Computed values

Calculations on hcp Ti (11-22)[1-100] symmetric tilt grain boundary with r²SCAN (remark: not checked against measurements) yield a work of separation of the perfect crystal along the grain boundary planes of 4.27 J/m^2.
With r²SCAN, we obtain for the asymmetric Σ3 (55-1)/(117) tilt boundary about [1-10] in rock-salt-structured ZrN (remark: not checked against measurements) a work of separation of the perfect crystal along the grain boundary planes of 4.58 J/m^2.